{"formula": "WSe2", "case": "recoiling Se atom, 2H polytype, bonded to 3 W, 150-atom cell at 0 K, at r2SCAN+rVV10's lattice, kicked along [0.7 0.3 -1 0.48], 31° from pointing at a bonded neighbour, on a line that passes 0.9 Å from the Se atom 4.6 Å ahead", "xc": "r2SCAN molecular dynamics", "largest single-atom E_kin excluding the struck atom, following a recoil of 42.8 eV [eV]": 11.6, "largest single-atom E_kin excluding the struck atom, following a recoil of 51.4 eV [eV]": 12.8, "largest single-atom E_kin excluding the struck atom, following a recoil of 61.6 eV [eV]": 13.9, "largest single-atom E_kin excluding the struck atom, following a recoil of 67.5 eV [eV]": 14.4, "largest single-atom E_kin excluding the struck atom, following a recoil of 74 eV [eV]": 14.9}